PbPt2Cs2 (#71) | PBE | computed band gap 0.0 eV
Ga2V (#141) | r2SCAN | computed band gap 0.0 eV